compound & symmetry & case & functional & ionisation energy [eV] \\
\hline
Sb2F7 & P21/m & (101) surface, ending in F over 3 F, from the bulk band edges & hybrid DFT (HSE06) & 9.05 \\